Task: estimate the r2SCAN, of the electrons alone, at long wavelengths result for LuMoO4 (P-1).
Answer: birefringence 0.462 and n 2.358

Task: estimate the r2SCAN, of the electrons alone, at long wavelengths result for Sc2S3 (scandium(III) sulfide) (Fddd).
Answer: birefringence 0.044 and n 2.660